Calculated properties

crystal & system & functional & remark & stable charge state for EF from EV to EC in SnO [e] \\
\hline
an O vacancy with added N near the interface of amorphous Al2O3 on SnO(001) & 2.7 Å into the SnO from interface 1 & HSE06+D3(BJ) & one site in one model; shallow levels aren't counted & -1 \\